{"compound": "monoclinic AgSbSe3", "space_group": "C2/m", "system": "Va(Sb) (q = 0) center, 30-atom simulation cell", "method": "r2SCAN+D3(BJ)", "density of states within about 0.4 eV of the Fermi level [states/eV per atom]": 0.423}